Simulation summary

CaYPtZn (#38)
functional: r2SCAN
per-atom electron population of the occupied Y(4d) states: 2.2
occupied Y 4d band centre relative to EF: -2.23 eV
per-atom electron population of the occupied Pt(5d) states: 9.2
occupied Pt 5d band centre relative to EF: -3.41 eV
per-atom electron population of the occupied Zn(3d) states: 10
occupied Zn 3d band centre relative to EF: -7.51 eV